DFT results

the tetragonal In2BP3(100) surface (I-4m2, No. 119) (7.5 Å thick film) was studied in mTASK, where its EA equals 3.95 eV. the monoclinic BaI2O6(010) surface (C2/c, No. 15) (7.9 Å thick film) was studied in sX-LDA, where its EA equals 2.94 eV.